Computed values

formula & symmetry & system & theory & remark & work function φ [eV] \\
\hline
TaNiB & Cmcm & (001) surface, t$_{film}$ = 7.6 Å & SG4 & - & 4.31 \\
Hf$_2$Ti$_2$VSe$_{10}$ & - & selenium-site arsenic (next to 1 Hf and 2 Ti) in a sheet, dopant: As, 10% & rMS-RPBEl & doubtful & 5.22 \\
Hf$_3$Te$_2$ & I4/mmm & two-dimensional structure, 3-layer & r²SCAN+rVV10 & - & 4.06 \\
TiPdNiSn & F-43m & (110) surface, t$_{film}$ = 8.8 Å & DFT-r2SCAN & - & 4.44 \\
PdCuZnAl & P4mm & (110) surface, t$_{film}$ = 12.9 Å & DFT (LDA) & - & 4.82 \\
ReFeP & - & (010) film, about 8 Å thick, with Co for the outermost Fe & DFT-r2SCAN & - & 5.02 \\
Ta$_6$Ru$_7$ & R-3m & (10-11) surface, t$_{film}$ = 8.7 Å & DFT-HSE06 & - & 4.08 \\
CN$_{3}$Nb$_{3}$W & P3m1, #156 & (11$\bar{2}$0) slab, 5.9 Å thick film & DFT-HSE06 & - & 4.20 \\
In5Al & Cmmm & (010) surface, 13.2 Å film & BEEF-vdW & - & 4.31 \\
Ag5Se & P-62m & (10-10) surface, 17.5 Å film & rMS-RPBEl & - & 4.82 \\
HfMoSi4 & P4/mmm & (110) surface, 9.1 Å film & WC & - & 4.24 \\
Mg5La6Ag & Cmmm & (010) surface, 16.5 Å film & DFT-HSE06 & - & 3.11 \\
MnFeB3 & Cmcm & (001) surface, 5.9 Å film & DFT-HSE06 & - & 5.00 \\
Y$_2$NO & R-3m & (10-10) surface, t$_{film}$ = 9.8 Å & DFT-HSE06 & - & 3.33 \\
Pt$_3$Se$_4$Te$_2$ & - & platinum-site indium (next to 3 Se and 3 Te) in a sheet, 1 out of 9 & DFT (LDA) & doubtful & 5.24 \\
Rh$_2$Ga$_2$Ge & P-3m1 & (10-10) surface, t$_{film}$ = 3.6 Å & DFT-PBEsol & doubtful & 4.55 \\